RbAlSi7P2 (P21/m) / HSE / computed band gap: 0.98 eV
BrClF4V2 (No. 10) / r²SCAN+U+rVV10 / maximum local magnetic moment: 1.53 μ_B / magnetisation μ_0M: 0.00 T / energy change from FM to the most stable non-FM ordering: -11 meV per magnetic atom